Calculations on Ga₃AlIn₃P₂As₅ (Cm) with GGA-PBEsol yield a polycrystalline longitudinal sound velocity of 4.791 km/s, a transverse sound velocity v_t of the polycrystalline aggregate of 2.695 km/s, a Debye temperature Θ_D from the average sound velocity of 308.8 K and a hole effective mass (harmonic mean over directions) of 0.089 m_0.

Calculations on Al₁₀Ga₂AsP₇Sb₄ (Cm) with PET-MAD-S 1.6 (machine-learned potential) yield a polycrystalline longitudinal sound velocity of 5.784 km/s, a transverse sound velocity v_t of the polycrystalline aggregate of 3.267 km/s and a Debye temperature Θ_D from the average sound velocity of 377.9 K.

Calculations on YGaF6 (Fm-3m) with SevenNet-l3i5 (machine-learned potential) yield a polycrystalline longitudinal sound velocity of 6.574 km/s, a transverse sound velocity v_t of the polycrystalline aggregate of 3.402 km/s and a Debye temperature Θ_D from the average sound velocity of 438.0 K.

Calculations on CuNiCo₂ (P3m1) with GGA-PBEsol yield a polycrystalline longitudinal sound velocity of 6.052 km/s, a transverse sound velocity v_t of the polycrystalline aggregate of 3.196 km/s and a Debye temperature Θ_D from the average sound velocity of 484.0 K.

Calculations on ZnRhIrSi (F4̄3m) with PET-MAD-S 1.6 (machine-learned potential) yield a polycrystalline longitudinal sound velocity of 5.235 km/s, a transverse sound velocity v_t of the polycrystalline aggregate of 2.623 km/s and a Debye temperature Θ_D from the average sound velocity of 373.2 K.

Calculations on PtCo (I4₁/amd) with GGA-PBEsol yield a polycrystalline longitudinal sound velocity of 4.878 km/s, a transverse sound velocity v_t of the polycrystalline aggregate of 2.498 km/s and a Debye temperature Θ_D from the average sound velocity of 354.6 K.

Calculations on GaAlZnSe₄ (Imma) with r²SCAN yield a polycrystalline longitudinal sound velocity of 4.808 km/s, a transverse sound velocity v_t of the polycrystalline aggregate of 2.583 km/s and a Debye temperature Θ_D from the average sound velocity of 308.8 K.

With GGA-PBEsol, we obtain for TiVO4 (Pmc21) a polycrystalline longitudinal sound velocity of 5.070 km/s, a transverse sound velocity v_t of the polycrystalline aggregate of 2.897 km/s and a Debye temperature Θ_D from the average sound velocity of 381.1 K.

Calculations on Ga₂AlIr₃Sr₃Ba₃ (Cm) with GGA-PBEsol yield a polycrystalline longitudinal sound velocity of 2.363 km/s, a transverse sound velocity v_t of the polycrystalline aggregate of 1.068 km/s and a Debye temperature Θ_D from the average sound velocity of 111.2 K.

With GGA-PBEsol, we obtain for Al₅P₃As₂ (C2) a polycrystalline longitudinal sound velocity of 6.875 km/s, a transverse sound velocity v_t of the polycrystalline aggregate of 3.833 km/s and a Debye temperature Θ_D from the average sound velocity of 457.3 K.

With GGA-PBEsol, we obtain for Al₃GaInAs₅ (Cm) a polycrystalline longitudinal sound velocity of 5.124 km/s, a transverse sound velocity v_t of the polycrystalline aggregate of 2.880 km/s and a Debye temperature Θ_D from the average sound velocity of 331.9 K.

Calculations on Nb₃TaC₂ (Pmc2₁) with GGA-PBEsol yield a polycrystalline longitudinal sound velocity of 6.602 km/s, a transverse sound velocity v_t of the polycrystalline aggregate of 3.679 km/s and a Debye temperature Θ_D from the average sound velocity of 509.3 K.